| Formula | Symmetry | System | Theory | Remark | Surface energy [J/m²] |
|---|---|---|---|---|---|
| AgPbBr3 | Cmcm | (112) surface | r²SCAN+rVV10 | - | 0.33 |
| NdAu2Ge2 | I4/mmm | (102) surface | DFT (r2SCAN) | - | 0.81 |
| D03 Fe3Ga | Fm-3m, no. 225 | (211)-oriented surface | DFT (r2SCAN) | - | 2.03 |
| NbRhSn | F-43m | (110) surface | r²SCAN+rVV10 | - | 2.35 |
| WMo | Fd-3m | (111) surface | DFT (r2SCAN) | - | 3.42 |
| Ba2V2O5 | P4/mmm, no. 123 | (102)-oriented surface | DFT (r2SCAN) | - | 0.68 |
| Fe4AlSi3 | P4/mmm | (100) surface, no spin | DFT (r2SCAN) | - | 2.42 |
| γ-Au5Zn8 | I-43m, no. 217 | (100)-oriented surface | DFT (r2SCAN) | - | 0.93 |
| Zr3V(P2O7)4 | P1, no. 1 | (001)-oriented surface | DFT (r2SCAN) | - | 0.85 |
| Ag2Se | Pnma, no. 62 | (001)-oriented surface | r²SCAN+rVV10 | perhaps lowered by a distortion | 0.58 |
| Pb7HfSn8Te16 | C2/m, no. 12 | (021)-oriented surface | r²SCAN+rVV10 | - | 0.32 |
| BaAg2In2 | Pnma | (010) surface | DFT (r2SCAN) | - | 0.72 |
| Sr8Pd23TaO32 | Imm2 | (010) surface | DFT (r2SCAN) | - | 1.56 |
| LiAlS2 | Pna2_1, no. 33 | (011)-oriented surface | r²SCAN+rVV10 | - | 0.77 |
| cubic SrTiO3 | - | (100)-oriented surface | r²SCAN+rVV10 | - | 1.60 |
| Ag2HgGeTeS3 | Cm, no. 8 | (001)-oriented surface | r²SCAN+rVV10 | - | 0.41 |
| Ca2LaSnN | P4/mmm, no. 123 | (110)-oriented surface | r²SCAN+rVV10 | - | 1.09 |
| Sr2GeO4 | P21/c | (10-1) surface | DFT (r2SCAN) | - | 0.81 |
| Sr2CuGaO3S | P4/nmm | (001) surface | DFT (r2SCAN) | - | 0.77 |
| LiPN2 | I-42d | (001) surface | DFT (r2SCAN) | may be polar | 2.61 |
| Mg7Cd24ZnTe32 | Fmm2, no. 42 | (113)-oriented surface | DFT (r2SCAN) | - | 0.42 |
| Y6In2N | Fm-3m, no. 225 | (111)-oriented surface | DFT (r2SCAN) | - | 0.98 |
| ThSc3Sb4 | Cmmm | (201) surface | r²SCAN+rVV10 | - | 0.73 |
| Hf3Cu4Si4 | Immm, no. 71 | (015)-oriented surface | DFT (r2SCAN) | - | 1.77 |
| Rb2CrO4 | Pnma, no. 62 | (001)-oriented surface, treated as non-magnetic | DFT (r2SCAN) | - | 0.24 |
| PtHfTe4 | Pmn2_1, no. 31 | (010)-oriented surface | r²SCAN+D4 | - | 0.54 |
| BaTaS3 | P6_3/mmc, no. 194 | (11-20)-oriented surface | r²SCAN+rVV10 | - | 0.50 |
| Ti5AgSn3 | P6_3/mcm, no. 193 | (10-11)-oriented surface | r²SCAN+rVV10 | - | 1.68 |
| spinel CdIn2S4 | - | (310)-oriented surface | DFT (r2SCAN) | - | 0.54 |
| Cs2BaP2O6 | R-3m, no. 166 | (01-13)-oriented surface | DFT (r2SCAN) | - | 0.58 |
| AgIr2S4 | Fd-3m, no. 227 | (311)-oriented surface | DFT (r2SCAN) | - | 0.88 |
| inverse perovskite Ba3PbO | - | (110)-oriented surface | DFT (r2SCAN) | - | 0.52 |